Computed values

According to DFT-PBE, a (0001)-oriented surface of Ni3Sn-type CdMg3 (7.7-Å-thick slab) has a workfunction of 3.85 eV.

According to DFT-PBEsol, the (10-10) surface of ZrV2N3 (P-3m1) (7.8 Å film) has a workfunction of 4.39 eV.

At the DFT (LDA) level, a (110)-oriented surface of WTiGe2Si2 (F222) (6.2-Å-thick slab) shows a workfunction of 4.47 eV.

According to r2SCAN+D3(BJ), a (11-20) surface slab of Al4P2S3 (approximately 8 Å thick, indexed in the ordered unit cell, with Te on the outermost S sites) has a workfunction of 5.59 eV.

According to DFT (LDA), the (110) surface of rock-salt HfC (Fm-3m) (14.5 Å film) has a workfunction of 3.94 eV. In the lab, HfC (Fm-3m) shows a work function of 3.4 eV.

According to DFT-PBE, a (010)-oriented surface of MoP2 (Cmc2_1) (11.2-Å-thick slab) has a workfunction of 4.79 eV.

According to AM05, a (11-20)-oriented surface of Ga3B2As4Sb (R3m) (5.8-Å-thick slab) (remark: doubtful) has a workfunction of 4.81 eV.

At the DFT-PBE level, the (11-20) surface of CrNbC2 (P-6m2) (8.7 Å film) (remark: doubtful) shows a workfunction of 3.78 eV.

At the DFT-PBEsol level, a sheet of 1T-TiSe2 (P-3m1) (1 layer) shows a workfunction of 5.35 eV.

At the RPBE level, a (110)-oriented surface of Zr2CN (P4/mmm) (9.3-Å-thick slab) shows a workfunction of 2.81 eV.

At the PBE+D3(BJ) level, a sheet of TaMoS4 (Pm) (1 layer) shows a workfunction of 5.90 eV.

At the DFT-PBE level, a (001)-oriented surface of S (Cmmm) (12.9-Å-thick slab) shows a workfunction of 4.63 eV. Measurements on S (Fddd) find a work function of 5.4 eV.